First-principles data

HSE06 run on In2AlGaB2P6 (space group #1) finished: highest zone-centre vibration of the computed cell = 711.2 cm⁻¹, energy of mixing from InGaBP3 and InAlBP3 in the Cm structure = 0.018 meV/atom
PBEsol run on BaMgIn2Ge (space group #44) finished: lowest optical phonon at the zone centre (negative if imaginary) = 15.61 cm⁻¹, electron-phonon coupling constant λ = 0.629, electrons' mean free path at 300 K = 3.643 nm
r²SCAN run on In3AsN2 (space group Cmc21) finished: density = 6.530 g/cm³, mean distance to the nearest neighbour = 2.253 Å, lattice constant a = 11.39 Å, lattice constant b = 6.529 Å, lattice constant c = 6.119 Å, mean distance from N to its 4 nearest neighbours = 2.183 Å
PBEsol run on SrPb3Te4 (space group #65) finished: bulk modulus = 42 GPa
r2SCAN+rVV10 run on Hf4Ir4Bi3Sb (space group #215) finished: volume = 21.5 Å³/atom
HSE06 run on Ba6Se3TeS2 (space group #12) (remark: without LO-TO splitting) finished: top optical phonon = 181 cm-1
HISS+SOC run on SnSi6C7 (space group #160) finished: calculated band gap = 2.00 eV
r²SCAN run on Sr2BiNbO6 (space group #12) finished: mean electron mass = 0.50 m_e